{"formula": "tetragonal BeP2", "sg": "No. 141", "xc": "DFT-r2SCAN", "net magnetic moment [μB/atom]": 0.00}
{"formula": "hexagonal Fe6Si2B", "sg": "No. 189", "case": "(20-21)-oriented surface", "xc": "DFT-r2SCAN", "surface energy [J/m2]": 2.26}